Within ωB97X-D3(BJ), the gas-phase conversion of HfF4 to Hf(SiCl3)F3 via silylation by SiHCl3 with release of HF (remark: an atom bridges the metal and another atom in the product) is found to have a new Hf–Si bond length in the first product of 2.67 Å, a Mayer bond order of the first product's new hafnium–silicon bond of 0.72 and a Hirshfeld atomic charge of hafnium in product 1 of 0.81 e.
gaseous Hf(SiCl3)(NMe2)3 (name: tris(dimethylamido)(trichlorosilyl)hafnium) was studied in ωB97X-D3(BJ), where its Hf–Si separation equals 2.714 Å, its distance between the central Hf atom and a coordinating N atom equals 2.017 Å, its N–Hf–N valence angle equals 115 degrees and its N–Hf–Si angle equals 104 degrees.